Computed values

formula & case & method & remark & result \\
\hline
La on Si's site in a stack of amorphous HfO2 and amorphous SiO2 between TiN(001) electrodes with 1.7 more O per nm² & 9.6 Å from the electrode's outer plane at interface 2 (with the amorphous SiO2) and 1.2 Å from the boundary between the oxides, in the amorphous SiO2, at a site bonded to 4 O, 8.6×10¹³ per cm² & HSE06 & one site in one model; the defect moves or rebonds away from this site & Bader electron transfer from the defect to the electrode -0.50; d$_{min}$ of the La atom (bond to O) 2.110 Å; Q$_{Bader}$(La) 2.26 e \\
C in place of O in the a-ZrO$_2$ stack between TiN(001) electrodes, with an added 5.2 O/nm² & 1.0 Å from the electrode's outer plane at interface 1, at a site bonded to 1 Ti + 2 Zr, 8.6×10¹³ per cm² & PBEsol & one site in one model; the defect moves or rebonds away from this site; includes another atom's leaving its site & Bader electron transfer from the defect to the electrode 0.17; Q$_{Bader}$(C) -0.55 e \\